We ran r²SCAN on silicon and tin co-doped o-HfO<sub>2</sub> (Pbcn), dopant contents 6.25% Si and 6.25% Sn of cation sites (unstressed, disorder represented by a single Hf<sub>28</sub>Si<sub>2</sub>Sn<sub>2</sub>O<sub>64</sub> quasirandom cell) (remark: not checked against measurements) and found that its shortest lattice parameter of the pseudocubic cell is 4.866 angstrom, its middle pseudocubic lattice parameter is 5.162 angstrom and its longest pseudocubic lattice parameter is 5.668 angstrom.

We ran DD-PBE0 on HSE06 geometries on a pair made of O-site S and Ga-site Be (SO–BeGa) in beta-Ga<sub>2</sub>O<sub>3</sub> (space group C2/m, no. 12) (charge 0, spin 1/2, on the Ga site with 4 O at a mean 1.84 Å and the O site with 3 Ga at a mean 1.91 Å, about Cs symmetry, nucleus: O with 3 Ga at 1.84 to 1.93 Å, 3.07 Å from the atom with the most spin, mean of 2 alike) (remark: this charge is never the stable one) and found that its ¹⁷O Fermi contact term is -6.44 MHz, its ¹⁷O anisotropic HFCC A<sub>aniso</sub> (A∥ = A<sub>iso</sub> + 2A_aniso) is -3.07 MHz, its e²qQ/h for ¹⁷O is 6.72 MHz and its Voronoi spin population of the atom is 0.018 electrons.

We ran r2SCAN+rVV10 on a parallel bilayer of CdI2-type CaCl2 in AbC BcA stacking (sites lettered from the bottom, anions in capitals) (remark: not checked against measurements) and found that its ΔE relative to AbC AbC stacking is -13.64 meV per unit cell.

When a free-standing (011) film of 8 cation layers cut from polar orthorhombic (Pca21) Hf0.5Zr0.5O2 (polar axis c, Hf and Zr in alternate planes, with 1 × (O replaced by N on the positive face and O replaced by F on the negative face) per 37 Å² cell) is calculated with r2SCAN on r2SCAN+rVV10 geometries (remark: not checked against measurements; the bare film is only metastable), the energy change from the bare film (per pair of charges put on the faces, taking up HF and NH3 and giving off H2O, negative if favorable) is 0.059 eV.

When interstitial Rh in wurtzite GaN (space group P63mc) (charge 0, spin 1/2, about C1 symmetry, nucleus: N with 3 Ga at 1.85 to 2.10 Å and 1 Rh at 1.92 Å, 1.92 Å from the atom with the most spin) is calculated with r2SCAN on HSE06 geometries (remark: in a test radical the isotropic part was over 25% off the all-electron value), the isotropic hyperfine parameter A<sub>iso</sub> of ¹⁴N is 18.2 MHz and the ¹⁴N dipolar HFCC A<sub>dip</sub> (A∥ = A<sub>iso</sub> + 2A_dip) is 13.4 MHz.

When cleavage on the (001) plane of CuAl2 (space group I4/mcm) (C16 structure, cut between atomic planes 1.20 Å apart, with Cu outermost on one side and Al on the other) is calculated with r²SCAN, the cleavage stress σ at an opening of 1.05 Å (unrelaxed) is 14.5 GPa, the cleavage stress σ at an opening of 1.4 Å (unrelaxed) is 11.5 GPa, the cleavage stress σ at an opening of 1.9 Å (unrelaxed) is 7.52 GPa, the cleavage stress σ at an opening of 2.6 Å (unrelaxed) is 3.53 GPa and the cleavage stress σ at an opening of 3.6 Å (unrelaxed) is 1.04 GPa.

When a near-interface Si vacancy in SiO<sub>2</sub>/Si(111) (0.7 Å inside Si, measured from interface 2, 1 O + 3 Si bonded) is calculated with HSE (remark: one site in one model; a nearby site is lower; a lower state of another sort isn't counted; the defect moves or rebonds away from this site; not converged with the cell's size; this method missed its lab check), the effective correlation energy U (negative for negative-U behavior), charge state +1 is 0.68 eV.

We ran GGA-PBEsol on diffusion of the pair of substitutional Al and a vacancy on Ta sites in bulk WC-type TaN (remark: not checked against measurements; not relaxed in its magnetic state) and found that its energy barrier for migration is 3.39 eV.

When gaseous GeMe(OMe) (name: methoxo(methyl)germanium) is calculated with binary-encounter-Bethe (BEB) theory on G0W0 levels//ωB97X-D3(BJ) (remark: not checked against measurements), the rate coefficient for ionization by electron impact (Maxwell–Boltzmann distribution, k_BT_e = 2 eV) is 4.4e-16 m³/s, the rate coefficient for ionization by electron impact (Maxwell–Boltzmann distribution, k_BT_e = 3 eV) is 3.1e-15 m³/s, the rate coefficient for ionization by electron impact (Maxwell–Boltzmann distribution, k_BT_e = 5 eV) is 1.8e-14 m³/s and the rate coefficient for ionization by electron impact (Maxwell–Boltzmann distribution, k_BT_e = 10 eV) is 8.7e-14 m³/s.

We ran r2SCAN+rVV10 on the band of the bend of NH bonded to three Al (the 3rd highest in wavenumber of 4 such; 2 modes per cell) at the reacting site before the step N-H* + N-Hf(NH2)3* → (N)2Hf(NH2)2* + NH3 (earlier: HfCl4 binds at N-H and loses Cl as HCl, then NH3 replaces the grafted group's Cl with NH2, releasing HCl (three times)) on AlN(10-10), with one NH2 on each top Al and one H on each top N (0.9 nm² cell) and found that its ω<sub>harm</sub> (lowest mode of the band) is 926 cm⁻¹ and its ω<sub>harm</sub> (highest mode of the band) is 939 cm⁻¹.

When an O atom (bonded to 2 Ga and 1 Zn; 2.85 Å from the defect) at an O vacancy with one H 3.1 Å away (charge -1; as H on metal; the missing O was bonded to 3 Ga; the metals nearest to the vacant site are Ga at 1.6 Å, Ga at 2.3 Å, Ga at 2.6 Å, Ga at 3.0 Å and Zn at 3.2 Å) in amorphous indium gallium zinc oxide with an atomic ratio of In:Ga:Zn = 1:4:1 is calculated with HSE06 on r2SCAN geometries (remark: such values missed their lab check; a learned potential made the glass; it may ionize in a larger cell; metals trap two of the electrons, and in HSE06 such forms are almost never as stable as charge +1; includes a lasting rearrangement of the glass), the electric quadrupole coupling constant C_Q of the O-17 nucleus is 6.03 MHz.

When 2H-WS<sub>2</sub> (space group P63/mmc) with Se replacing 2.08% of the S atoms (7.7×10²⁰ cm⁻³) (layered bulk, neutral dopants in a periodic supercell, undoped r2SCAN+rVV10 lattice parameters, without SOC) is calculated with TASK on r2SCAN+rVV10 geometries (remark: not checked against measurements), the calculated band gap of the pristine host is 1.374 eV and the calculated eigenvalue gap between occupied and empty bands of the doped system on the k-mesh used is 1.356 eV.